Simulation summary

* Hf2PdSi2 (C2/m), (010) face, slab thickness = 7.8 Å: rev-vdW-DF2 (remark: doubtful: it includes the strain energy of another functional's geometry) surface formation energy 2.52 J/m2